Calculated properties

r2SCAN run on rhombohedral InScO3 in R-3, (10-11) surface plane, 13.2 Å thick finished: ionization potential (IP) = 6.3 eV
PBE run on alpha-lead dioxide in Pbcn, (100) surface plane, 5.1 Å thick (remark: doubtful: it includes the strain energy of another functional's geometry) finished: surface energy = 1.1 J m⁻²
SevenNet-l3i5 (machine-learned potential) run on TiO2 in C2, N substituting for O (site 3 of 5), 1 in 16 finished: energy of substitution = 4.7 eV
PBEsol run on InC in P63/mmc, (0001) surface, 5.0 Å film finished: mean nearest-neighbor separation = 2.213 angstrom, film thickness t from the outermost nuclear positions = 2.546 angstrom, smallest interatomic separation = 2.213 angstrom